Relaxed structures from a DFT study of these cases:
- an O vacancy with added H near the interface of orthorhombic Hf0.5Zr0.5O2(100) on amorphous SiO2
- an O vacancy near the interface of orthorhombic Hf0.5Zr0.5O2(100) on amorphous SiO2

They can include metastable forms and reference structures, such as a clean host or a free molecule. Learned potentials proposed many of the starting structures, and made any amorphous part.

A periodic cell (HHf25O173Si37Zr25, net moment 1 μB), relaxed in r2SCAN:
261
Lattice="11.3069 0 0 0.0483 11.343 0 0 0 25.8547" pbc="T T T"
O 9.678 7.978 0.008
O 11.182 10.258 0.034
O 6.721 1.052 0.165
O 2.873 5.996 0.158
O 4.94 7.636 0.228
O 9.297 1.866 0.288
O 0.341 6.77 0.317
O 7.257 8.829 0.255
O 4.864 4.099 0.409
O 2.439 10.909 0.384
Zr 2.413 1.829 0.962
Zr 9.108 4.109 0.952
Hf 1.089 4.964 0.961
Hf 3.547 9.284 1.069
Zr 11.284 8.594 1.195
Zr 4.634 5.826 1.303
Zr 6.821 10.68 1.286
Hf 10.456 0.597 1.443
Hf 5.901 2.764 1.369
Hf 8.221 7.383 1.4
O 8.787 10.727 1.749
O 4.244 1.578 1.789
O 10.912 3.665 1.829
O 6.591 6.174 1.853
O 1.852 8.432 1.882
O 7.681 3.304 2.436
O 2.019 3.391 2.448
O 5.304 10.074 2.419
O 0.926 1.072 2.469
O 8.893 5.592 2.578
O 9.899 7.913 2.562
O 3.187 5.572 2.661
O 4.151 7.901 2.66
O 11.025 10.221 2.69
O 6.479 1.003 2.753
O 0.69 6.11 2.932
O 5.276 4.016 3.009
O 7.469 8.664 2.964
O 9.775 1.597 3.12
O 2.997 10.709 3.05
Zr 4.59 0.497 3.636
Zr 0.251 2.828 3.631
Zr 2.408 7.326 3.632
Zr 7.058 5.099 3.651
Zr 9.257 9.683 3.728
Hf 7.941 1.796 4.035
Hf 3.414 4.064 4.021
Hf 10.301 6.286 4.021
Hf 5.638 8.581 3.974
Hf 1.239 10.866 3.998
O 3.474 1.968 4.469
O 10.317 4.213 4.515
O 5.812 6.519 4.459
O 1.218 8.784 4.506
O 8.074 11.082 4.556
O 0.491 1.264 5.058
O 7.282 3.538 5.067
O 2.741 5.798 5.124
O 9.561 8.076 5.054
O 5.043 10.326 5.057
O 1.663 3.541 5.237
O 8.463 5.806 5.207
O 6.154 1.283 5.332
O 3.928 8.067 5.258
O 10.669 10.375 5.277
O 4.66 4.228 5.719
O 0.168 6.492 5.722
O 6.953 8.806 5.682
O 2.444 11.067 5.74
O 9.14 1.978 5.788
Zr 2.29 1.79 6.3
Zr 9.098 4.06 6.302
Zr 4.57 6.324 6.277
Zr 11.334 8.638 6.315
Zr 6.843 10.886 6.305
Hf 8.125 7.402 6.585
Hf 3.617 9.66 6.617
Hf 10.341 0.583 6.665
Hf 5.851 2.864 6.673
Hf 1.355 5.123 6.656
O 6.424 6.164 7.079
O 1.922 8.508 7.115
O 4.123 1.711 7.211
O 10.94 3.945 7.176
O 8.63 10.822 7.276
O 0.805 1.14 7.643
O 9.876 7.907 7.634
O 7.617 3.42 7.73
O 3.146 5.641 7.699
O 5.375 10.222 7.7
O 8.781 5.654 7.835
O 11.04 10.205 7.814
O 1.988 3.384 7.944
O 4.285 7.968 7.857
O 6.509 1.172 7.964
O 0.759 6.241 8.349
O 7.451 8.414 8.309
O 5.234 3.946 8.432
O 3.028 10.789 8.391
O 9.741 1.717 8.477
Zr 6.943 5.224 8.901
Zr 2.5 7.422 8.871
Zr 4.744 0.605 8.972
Zr 0.17 2.886 8.967
Zr 8.906 9.781 9.098
Hf 1.158 10.834 9.133
Hf 10.21 6.433 9.153
Hf 3.42 4.033 9.341
Hf 5.674 8.722 9.272
Hf 7.92 1.932 9.371
O 1.208 8.782 9.632
O 5.701 6.626 9.674
O 10.299 4.347 9.83
O 3.508 1.952 9.974
O 0.528 1.206 10.184
O 9.651 8.129 10.235
O 2.734 5.815 10.264
O 7.295 3.712 10.437
O 8.417 5.984 10.39
O 5.004 10.42 10.421
O 10.626 10.385 10.372
O 3.881 8.183 10.516
O 6.161 1.469 10.591
O 1.594 3.54 10.635
O 7.284 9.114 10.776
O 0.041 6.556 11.007
O 4.66 4.304 11.061
O 2.201 10.86 11.138
O 9.137 2.209 11.186
Zr 4.467 6.412 11.439
Zr 0.179 8.676 11.423
Zr 2.189 1.561 11.523
Zr 9.052 4.297 11.498
Zr 6.728 11.024 11.546
Hf 10.111 0.473 11.658
Hf 8.311 7.582 11.797
Hf 1.259 5.286 11.86
Hf 5.915 3.089 12.135
O 6.429 6.49 12.11
Hf 3.419 9.565 12.247
O 1.872 8.276 12.278
O 10.88 4.025 12.532
O 0.319 1.526 12.675
O 3.037 5.846 12.848
O 8.481 11.228 12.764
O 3.522 1.042 12.942
O 9.945 8.197 12.891
O 8.812 5.864 12.987
O 10.973 10.379 12.968
O 6.122 1.31 13.123
O 4.641 7.818 13.138
O 5.203 10.417 13.125
O 1.922 3.345 13.287
O 7.438 3.895 13.255
Si 0.314 2.933 13.447
O 7.313 8.445 13.411
Si 6.148 7.37 13.51
O 4.567 3.482 13.611
H 8.429 11.012 13.708
Si 4.833 0.535 13.777
O 0.823 5.911 13.782
Si 10.408 9.279 14.023
Si 7.83 5.244 14.144
O 2.74 9.929 14.128
Si 2.304 6.178 14.329
Si 3.187 3.569 14.405
O 6.545 6.185 14.588
O 0.366 8.745 14.834
O 11.062 2.75 14.904
O 9.246 9.64 15.112
O 2.905 4.943 15.199
O 2.603 7.503 15.179
Si 1.948 8.99 15.152
O 4.794 0.724 15.404
O 2.874 2.392 15.479
O 8.696 5.039 15.489
O 0.391 0.332 15.973
Si 11.089 1.801 16.211
Si 4.12 1.869 16.366
O 9.552 7.391 16.438
O 5.067 3.196 16.541
O 9.53 1.597 16.603
Si 9.256 8.979 16.628
Si 9.429 5.803 16.728
O 1.857 9.61 16.671
O 10.819 5.032 17.049
Si 0.609 10.528 17.135
O 0.566 2.65 17.339
O 7.511 3.107 17.311
O 7.83 9.185 17.424
O 10.507 9.713 17.37
Si 6.052 3.613 17.755
O 3.691 1.426 17.871
Si 8.708 2.198 17.858
Si 11.099 3.838 18.127
O 8.654 5.61 18.116
O 6.113 5.189 18.152
O 0.918 11.341 18.503
O 8.074 0.971 18.681
O 9.744 3.124 18.705
Si 7.101 8.944 18.893
O 5.578 2.769 19.049
Si 7.354 5.838 19.012
O 5.484 9.078 19.175
Si 4.268 1.868 19.342
O 0.684 4.355 19.339
O 7.341 7.412 19.299
O 1.313 6.918 19.696
O 7.81 9.986 19.903
Si 8.465 0.091 19.976
Si 0.34 10.963 19.967
O 10.091 11.276 20.042
O 4.72 0.544 20.125
O 0.564 9.383 20.073
O 3.309 2.673 20.391
O 7.482 5.083 20.427
Si 1.183 5.454 20.38
O 3.101 8.76 20.421
Si 1.568 8.254 20.583
Si 4.712 8.811 20.605
O 2.643 5.105 20.942
O 0.995 0.444 21.145
O 5.095 4.367 21.214
O 8.015 0.9 21.273
O 5.206 7.453 21.344
Si 3.583 3.91 21.442
Si 4.703 0.175 21.709
Si 6.598 4.629 21.701
O 0.186 5.544 21.656
O 5.105 9.953 21.691
O 1.083 7.955 22.106
O 7.249 3.272 22.264
O 3.274 0.412 22.364
Si 7.254 1.676 22.433
O 5.754 1.085 22.531
Si 1.703 0.652 22.569
O 6.512 5.782 22.837
Si 0.459 6.632 22.834
Si 5.468 7.025 22.892
O 3.391 3.664 23.038
O 1.407 2.133 23.153
O 4.091 6.672 23.644
O 10.405 6.773 23.687
O 6.164 8.226 23.749
O 1.238 10.92 23.679
O 8.086 1.395 23.794
O 1.62 6.202 23.855
Si 2.517 2.846 24.142
Si 2.83 6.935 24.665
O 3.31 1.72 24.971
O 2.662 8.465 25.16
Si 7.917 1.892 25.296
Si 10.19 6.434 25.275
Si 5.873 8.669 25.259
Si 1.135 11.092 25.268
O 1.873 3.578 25.494
O 10.685 4.787 25.528
O 5.199 10.094 25.645
O 7.427 3.395 25.65
O 0.586 1.217 25.79
O 8.638 5.888 25.813

A periodic cell (HHf25O173Si37Zr25, net moment 1 μB), relaxed in r2SCAN:
261
Lattice="11.3069 0 0 0.0483 11.343 0 0 0 25.8547" pbc="T T T"
O 9.677 7.98 0.001
O 11.178 10.261 0.028
O 6.721 1.055 0.162
O 2.869 5.997 0.153
O 4.936 7.64 0.221
O 7.256 8.831 0.247
O 9.297 1.87 0.281
O 0.338 6.772 0.31
O 4.867 4.103 0.399
O 2.436 10.909 0.373
Zr 9.108 4.109 0.943
Zr 2.412 1.83 0.955
Hf 1.088 4.967 0.953
Hf 3.546 9.286 1.057
Zr 11.284 8.596 1.187
Zr 4.635 5.829 1.294
Zr 6.823 10.68 1.276
Hf 10.456 0.6 1.435
Hf 5.901 2.766 1.359
Hf 8.221 7.386 1.393
O 8.788 10.73 1.739
O 4.245 1.581 1.778
O 10.912 3.668 1.82
O 6.591 6.18 1.846
O 1.852 8.436 1.875
O 7.681 3.305 2.425
O 2.022 3.395 2.441
O 5.305 10.075 2.405
O 0.927 1.075 2.458
O 8.893 5.596 2.572
O 9.901 7.914 2.554
O 6.478 1.006 2.749
O 3.188 5.578 2.653
O 4.152 7.905 2.652
O 11.027 10.223 2.682
O 0.693 6.113 2.924
O 5.278 4.023 2.998
O 7.472 8.67 2.954
O 2.998 10.716 3.036
O 9.776 1.601 3.11
Zr 4.59 0.494 3.625
Zr 0.253 2.835 3.622
Zr 7.061 5.101 3.642
Zr 2.409 7.333 3.623
Zr 9.26 9.685 3.72
Hf 7.943 1.795 4.026
Hf 3.418 4.072 4.009
Hf 10.305 6.289 4.015
Hf 5.641 8.585 3.962
Hf 1.24 10.871 3.987
O 3.49 1.977 4.458
O 10.321 4.219 4.505
O 5.82 6.523 4.455
O 1.225 8.793 4.499
O 8.079 11.082 4.544
O 0.499 1.27 5.042
O 9.567 8.081 5.048
O 5.05 10.326 5.041
O 7.283 3.539 5.051
O 2.757 5.808 5.115
O 1.67 3.551 5.223
O 8.471 5.803 5.206
O 3.931 8.076 5.247
O 6.173 1.277 5.343
O 10.677 10.383 5.27
O 4.663 4.235 5.714
O 0.188 6.506 5.706
O 6.961 8.804 5.673
O 2.453 11.074 5.725
O 9.155 1.99 5.771
Zr 2.306 1.795 6.28
Zr 9.097 4.058 6.291
Zr 4.581 6.339 6.27
Zr 11.341 8.646 6.308
Zr 6.853 10.871 6.304
Hf 1.377 5.144 6.638
Hf 8.135 7.399 6.584
Hf 3.62 9.665 6.606
Hf 10.348 0.594 6.652
Hf 5.839 2.865 6.654
O 6.432 6.154 7.076
O 1.927 8.509 7.11
O 4.125 1.71 7.197
O 10.956 3.978 7.152
O 8.645 10.858 7.251
O 0.811 1.157 7.624
O 9.9 7.885 7.619
O 7.605 3.416 7.701
O 3.163 5.652 7.696
O 5.367 10.231 7.679
O 8.782 5.64 7.847
O 4.299 7.975 7.842
O 11.042 10.22 7.814
O 2.025 3.396 7.913
O 6.489 1.18 7.989
O 7.465 8.403 8.289
O 5.246 3.941 8.436
O 0.772 6.228 8.354
O 3.02 10.798 8.39
O 9.745 1.779 8.465
Zr 0.213 2.913 8.895
Zr 6.935 5.217 8.895
Zr 2.521 7.435 8.866
Zr 4.723 0.595 8.989
Hf 10.22 6.425 9.142
Zr 8.911 9.8 9.088
Hf 1.147 10.837 9.146
Hf 7.888 1.903 9.314
Hf 3.434 4.047 9.341
Hf 5.702 8.747 9.258
O 1.226 8.774 9.636
O 5.712 6.627 9.671
O 10.284 4.304 9.862
O 3.529 1.969 9.982
O 0.526 1.242 10.156
O 9.658 8.121 10.221
O 2.744 5.827 10.265
O 8.403 6.02 10.399
O 10.683 10.336 10.408
O 5.051 10.441 10.381
O 7.362 3.69 10.457
O 3.899 8.201 10.502
O 1.607 3.554 10.617
O 6.224 1.474 10.658
O 7.274 9.125 10.766
H 10.141 2.512 10.904
O 11.322 6.521 11.014
O 4.688 4.316 11.053
O 2.218 10.881 11.132
O 9.272 2.241 11.242
Zr 4.473 6.432 11.432
Zr 0.177 8.628 11.428
Zr 2.175 1.575 11.517
Zr 9.008 4.444 11.55
Zr 6.765 11.022 11.682
Hf 10.104 0.331 11.758
Hf 8.285 7.65 11.787
Hf 1.276 5.28 11.861
Hf 5.909 3.088 12.145
O 6.429 6.509 12.12
Hf 3.399 9.558 12.246
O 1.888 8.234 12.257
O 10.86 4.034 12.533
O 8.492 11.19 12.594
O 0.307 1.531 12.667
O 3.055 5.835 12.849
O 9.917 8.22 12.882
O 3.498 1.086 12.959
O 8.798 5.928 13.031
O 11.049 10.331 13.015
O 4.627 7.837 13.129
O 5.156 10.447 13.117
O 6.104 1.33 13.179
O 7.447 3.939 13.239
O 1.902 3.359 13.283
Si 0.294 2.934 13.448
O 7.276 8.495 13.4
Si 6.134 7.4 13.512
O 4.558 3.496 13.614
Si 4.797 0.559 13.798
O 0.832 5.918 13.771
Si 10.386 9.262 14.053
O 2.698 9.921 14.111
Si 7.81 5.28 14.172
Si 2.313 6.181 14.325
Si 3.173 3.573 14.404
O 6.527 6.222 14.6
O 0.349 8.688 14.847
O 11.05 2.743 14.905
Si 1.925 8.977 15.149
O 9.238 9.588 15.146
O 2.897 4.945 15.203
O 2.616 7.505 15.173
O 4.745 0.714 15.425
O 2.854 2.403 15.483
O 8.665 5.043 15.513
O 0.371 0.315 15.97
Si 11.069 1.785 16.208
Si 4.088 1.872 16.381
O 9.556 7.366 16.491
O 9.513 1.589 16.601
O 5.05 3.189 16.556
Si 9.257 8.957 16.656
O 1.847 9.604 16.664
Si 9.418 5.782 16.76
O 10.802 4.994 17.056
Si 0.599 10.518 17.138
O 0.553 2.624 17.341
O 7.497 3.09 17.326
O 10.507 9.699 17.395
O 7.831 9.164 17.451
Si 6.039 3.598 17.77
O 3.656 1.431 17.885
Si 8.693 2.173 17.862
Si 11.085 3.804 18.137
O 8.648 5.575 18.147
O 6.104 5.173 18.172
O 0.916 11.336 18.502
O 8.061 0.94 18.678
O 9.733 3.089 18.718
Si 7.1 8.924 18.913
Si 7.346 5.818 19.036
O 5.563 2.752 19.062
O 5.482 9.06 19.18
O 0.672 4.329 19.345
O 7.337 7.391 19.323
Si 4.247 1.858 19.353
O 1.285 6.903 19.687
O 7.804 9.967 19.929
Si 8.459 0.074 19.979
Si 0.335 10.955 19.964
O 10.086 11.265 20.046
O 4.698 0.529 20.129
O 0.561 9.376 20.071
O 3.294 2.665 20.405
O 7.477 5.062 20.449
Si 1.167 5.439 20.376
O 3.093 8.729 20.407
Si 1.556 8.237 20.572
Si 4.701 8.79 20.603
O 2.633 5.104 20.934
O 0.993 0.441 21.138
O 5.083 4.365 21.217
O 8.012 0.899 21.268
O 5.202 7.435 21.344
Si 3.57 3.911 21.443
Si 4.69 0.157 21.711
Si 6.584 4.614 21.717
O 0.177 5.528 21.658
O 5.079 9.932 21.693
O 1.077 7.941 22.097
O 7.223 3.254 22.284
O 3.266 0.407 22.372
Si 7.245 1.657 22.435
O 5.752 1.053 22.533
Si 1.695 0.65 22.564
Si 0.452 6.622 22.829
O 6.501 5.768 22.852
Si 5.463 7.016 22.893
O 3.378 3.672 23.04
O 1.4 2.131 23.148
O 4.082 6.671 23.642
O 10.398 6.772 23.68
O 6.163 8.22 23.743
O 1.225 10.917 23.671
O 8.086 1.377 23.792
O 1.611 6.196 23.853
Si 2.508 2.846 24.137
Si 2.822 6.934 24.66
O 3.306 1.721 24.964
O 2.654 8.465 25.154
Si 7.918 1.891 25.289
Si 10.187 6.435 25.268
Si 5.872 8.67 25.25
Si 1.131 11.092 25.26
O 1.868 3.576 25.49
O 10.682 4.788 25.52
O 7.428 3.395 25.638
O 5.199 10.096 25.633
O 0.584 1.218 25.782
O 8.635 5.889 25.808

A periodic cell (HHf25O173Si37Zr25, net moment 1 μB), relaxed in r2SCAN:
261
Lattice="11.3069 0 0 0.0483 11.343 0 0 0 25.8547" pbc="T T T"
O 9.675 7.989 0.007
O 11.177 10.268 0.036
O 6.72 1.062 0.145
O 2.867 6.004 0.159
O 4.935 7.646 0.225
O 7.253 8.835 0.249
O 9.297 1.874 0.284
O 0.334 6.781 0.315
O 4.869 4.114 0.396
O 2.435 10.918 0.37
Zr 2.405 1.843 0.947
Zr 9.109 4.12 0.942
Hf 1.086 4.974 0.947
Hf 3.542 9.293 1.055
Zr 11.281 8.603 1.195
Hf 5.907 2.778 1.349
Zr 4.634 5.836 1.297
Zr 6.82 10.691 1.268
Hf 10.454 0.606 1.44
Hf 8.22 7.392 1.397
O 8.785 10.733 1.746
O 4.245 1.591 1.763
O 10.912 3.679 1.821
O 6.59 6.186 1.85
O 1.848 8.446 1.881
O 7.683 3.317 2.426
O 2.021 3.41 2.43
O 5.303 10.082 2.399
O 0.926 1.086 2.463
O 8.895 5.603 2.571
O 9.897 7.925 2.564
O 6.486 1.013 2.726
O 3.195 5.587 2.664
O 4.144 7.912 2.652
O 11.023 10.233 2.693
O 0.693 6.123 2.93
O 5.28 4.019 2.998
O 7.468 8.671 2.959
O 2.993 10.722 3.027
O 9.776 1.612 3.11
Zr 4.582 0.524 3.591
Zr 0.26 2.849 3.618
Zr 7.061 5.106 3.647
Zr 2.404 7.335 3.632
Zr 9.253 9.692 3.724
Hf 7.944 1.814 4.018
Hf 3.419 4.079 4.016
Hf 10.304 6.296 4.022
Hf 5.632 8.573 3.952
Hf 1.248 10.876 3.99
O 3.458 1.976 4.438
O 5.811 6.524 4.448
O 10.327 4.226 4.507
O 1.218 8.803 4.509
O 8.06 11.096 4.55
O 0.496 1.282 5.05
O 5.024 10.337 5.021
O 7.288 3.545 5.065
O 2.746 5.814 5.123
O 9.563 8.089 5.059
O 1.673 3.556 5.226
O 8.47 5.807 5.198
O 6.11 1.315 5.277
O 3.929 8.08 5.256
O 10.649 10.395 5.282
O 4.658 4.231 5.714
O 0.174 6.513 5.722
O 6.951 8.819 5.664
O 2.447 11.077 5.73
O 9.148 1.989 5.763
Zr 6.724 10.902 6.195
Zr 2.324 1.811 6.294
Zr 9.111 4.065 6.304
Zr 4.569 6.338 6.283
Zr 11.333 8.655 6.315
Hf 10.416 0.649 6.631
Hf 8.124 7.398 6.58
Hf 3.601 9.664 6.63
Hf 5.859 2.888 6.678
Hf 1.366 5.135 6.657
O 6.428 6.15 7.062
O 1.911 8.54 7.133
O 4.147 1.712 7.19
O 10.961 3.955 7.157
O 8.581 10.888 7.258
O 0.846 1.15 7.621
O 7.627 3.438 7.736
O 3.157 5.651 7.699
O 9.884 7.937 7.655
O 5.389 10.221 7.665
O 8.803 5.665 7.823
O 11.005 10.249 7.808
O 6.536 1.171 7.938
O 2.008 3.394 7.938
O 4.286 7.974 7.856
H 8.131 0.022 8.069
O 0.772 6.245 8.349
O 7.467 8.343 8.301
O 9.756 1.763 8.409
O 5.245 3.943 8.431
O 3.046 10.797 8.394
Zr 6.958 5.246 8.907
Zr 2.518 7.426 8.893
Zr 4.77 0.609 8.983
Zr 0.186 2.887 8.961
Zr 8.995 9.663 9.114
Hf 1.166 10.807 9.139
Hf 10.233 6.413 9.17
Hf 5.715 8.723 9.269
Hf 7.945 1.991 9.395
Hf 3.435 4.035 9.354
O 5.696 6.615 9.678
O 1.217 8.764 9.65
O 10.304 4.35 9.815
O 3.548 1.957 9.975
O 0.577 1.2 10.138
O 2.745 5.821 10.27
O 9.678 8.084 10.289
O 5.109 10.438 10.335
O 8.423 5.985 10.395
O 10.695 10.345 10.4
O 7.285 3.744 10.462
O 3.907 8.201 10.529
O 6.229 1.455 10.627
O 1.611 3.536 10.629
O 7.285 9.083 10.777
O 0.056 6.528 11.02
O 9.171 2.231 11.133
O 4.659 4.299 11.073
O 2.248 10.852 11.136
Zr 2.199 1.551 11.515
Zr 9.06 4.308 11.507
Zr 4.471 6.416 11.452
Zr 0.172 8.662 11.47
Hf 10.099 0.456 11.654
Zr 6.763 11.001 11.684
Hf 8.299 7.586 11.828
Hf 1.275 5.27 11.876
Hf 5.922 3.082 12.145
O 6.423 6.476 12.129
O 1.883 8.242 12.294
Hf 3.395 9.539 12.286
O 10.888 4.015 12.529
O 8.516 11.158 12.493
O 0.338 1.521 12.649
O 3.046 5.839 12.863
O 9.925 8.212 12.913
O 3.515 1.058 12.961
O 8.812 5.859 13.004
O 11.014 10.367 12.974
O 5.182 10.429 13.115
O 6.12 1.307 13.16
O 4.634 7.811 13.163
O 1.928 3.345 13.289
O 7.45 3.881 13.262
Si 0.323 2.916 13.438
O 7.288 8.443 13.428
Si 6.139 7.354 13.534
O 4.575 3.48 13.625
Si 4.818 0.544 13.798
O 0.826 5.898 13.79
Si 10.372 9.319 14.039
Si 7.833 5.23 14.16
O 2.725 9.917 14.152
Si 2.303 6.171 14.343
Si 3.19 3.566 14.412
O 6.545 6.167 14.604
O 0.339 8.752 14.843
O 11.069 2.729 14.892
O 9.226 9.627 15.143
O 2.909 4.938 15.211
O 2.581 7.498 15.196
Si 1.914 8.981 15.172
O 4.77 0.706 15.424
O 2.869 2.391 15.487
O 8.695 5.025 15.506
O 0.378 0.314 15.976
Si 11.082 1.787 16.204
Si 4.105 1.861 16.382
O 9.548 7.376 16.468
O 9.524 1.599 16.593
O 5.06 3.181 16.558
Si 9.245 8.967 16.641
Si 9.427 5.791 16.746
O 1.836 9.596 16.693
O 10.816 5.017 17.061
Si 0.585 10.518 17.147
O 0.562 2.637 17.332
O 7.506 3.092 17.328
O 7.819 9.164 17.441
O 10.49 9.704 17.399
Si 6.048 3.596 17.77
O 3.675 1.418 17.886
Si 8.707 2.179 17.857
Si 11.095 3.816 18.13
O 8.65 5.589 18.133
O 6.107 5.172 18.171
O 0.843 0.003 18.507
O 8.085 0.938 18.67
O 9.743 3.099 18.712
Si 7.096 8.927 18.906
Si 7.351 5.823 19.027
O 5.574 2.751 19.065
O 5.479 9.068 19.182
O 0.678 4.333 19.346
O 7.331 7.395 19.319
Si 4.258 1.857 19.354
O 1.288 6.909 19.69
O 7.804 9.969 19.92
Si 8.458 0.075 19.979
Si 0.33 10.959 19.973
O 4.707 0.535 20.142
O 0.56 9.38 20.073
O 10.082 11.264 20.088
O 3.3 2.67 20.399
O 7.484 5.067 20.442
Si 1.169 5.445 20.376
O 3.094 8.74 20.41
Si 1.558 8.244 20.574
Si 4.702 8.798 20.605
O 2.634 5.109 20.937
O 1.005 0.444 21.137
O 5.085 4.376 21.208
O 7.987 0.906 21.256
O 5.197 7.441 21.346
Si 3.575 3.917 21.436
Si 4.693 0.161 21.723
Si 6.587 4.622 21.708
O 0.178 5.535 21.659
O 5.081 9.936 21.7
O 1.084 7.947 22.101
O 7.217 3.262 22.282
O 3.269 0.41 22.384
Si 7.241 1.665 22.433
Si 1.697 0.654 22.565
O 5.751 1.056 22.554
O 6.502 5.774 22.847
Si 0.453 6.629 22.83
Si 5.462 7.02 22.892
O 3.385 3.675 23.034
O 1.401 2.137 23.147
O 4.083 6.675 23.647
O 10.4 6.784 23.682
O 6.164 8.221 23.745
O 1.219 10.925 23.673
O 8.099 1.392 23.784
O 1.609 6.2 23.859
Si 2.51 2.854 24.13
Si 2.821 6.939 24.662
O 3.305 1.733 24.964
O 2.652 8.47 25.157
Si 7.923 1.898 25.282
Si 10.185 6.447 25.269
Si 5.871 8.674 25.25
Si 1.127 11.099 25.262
O 1.865 3.586 25.482
O 10.681 4.798 25.518
O 7.431 3.402 25.638
O 5.197 10.1 25.628
O 0.581 1.226 25.784
O 8.634 5.899 25.807
